Cs<sub>2</sub>SeI<sub>2</sub>Br<sub>4</sub> [I4/mmm]
functional: r2SCAN+rVV10
ΔH<sub>f</sub>: -1.01 eV atom⁻¹